gaseous Htfac⁻, doublet, anion of: trifluoroacetylacetone (enol) / ωB97X-D3(BJ) / shortest distance between bonded carbon and fluorine atoms 1.359 Å / largest carbon–fluorine bond length 1.376 Å / minimum C-C bond length 1.403 Å / length of the longest carbon–carbon bond 1.518 Å / shortest distance between bonded carbon and oxygen atoms 1.297 Å / largest carbon–oxygen bond length 1.367 Å
single In adatom on a free-standing h-BN monolayer containing a single N vacancy / rev-vdW-DF2 on r2SCAN+rVV10 geometries (remark: not checked against measurements) / out-of-plane diffusion barrier across the sheet from the top side, from the landing site 5.27 eV / activation energy for passing through the sheet from below, starting from the landing site 5.27 eV
gaseous [Y(NMe2)3]2 / PBE0-D3(BJ) / electric dipole moment 0.56 D / HOMO level -5.44 eV / computed E_gap (HOMO-LUMO) 4.64 eV / zero-point energy (ZPE) 1271.7 kJ/mol / absolute entropy at 298 K (standard state) 870 J/(mol K) / strongest IR band position (harmonic) 2936 cm^-1
bare (110) face of molybdenum, reaction Mo(cht)(CO)3 → Mo(cht)(CO)3* (between the inhibitors; Mo(cht)(CO)3 = tricarbonyl(cycloheptatriene)molybdenum) at a full inhibitor layer of bis(dimethylamino)dimethylsilane (bound by SiMe2(NMe2)2 → SiC6H17N2* + ½ H2; 2.0 per nm²), 1.54 nm² cell, gas at 10 Pa / transition-state theory on r2SCAN+rVV10 (remark: not checked against measurements; from a constrained structure, not a true saddle; the inhibitors move aside, over an unknown barrier; the top may be a constrained point on the way into the layer; with estimated vibrations) / log10 of the net rate per site in s⁻¹ at 150 °C, ignoring competing reactions -6.8 / log10 of the net rate per site in s⁻¹ at 250 °C, ignoring competing reactions -6.2 / log10 of the net rate per site in s⁻¹ at 350 °C, ignoring competing reactions -5.7